Ni3Fe2(HPO3)4(SeO3)2·2H2O (P-1), gap: HSE06, wavelength: 193, period: 100, width: 30, height: 150 / Meep, on r²SCAN+U with the gap of HSE06 / extinction ratio of the wire-grid polariser at a wavelength of 193 nm 9.2 dB / transmission of the wire grid at 193 nm 57 %
LuN3Zr2 (Immm) / the Boltzmann equation for a metal (r²SCAN, scaled by Ziman's formula, with PBEsol's spin-orbit correction) / r2SCAN Ziman electron-phonon resistivity at 77 K, SOC-corrected where applicable 1.28 uOhm cm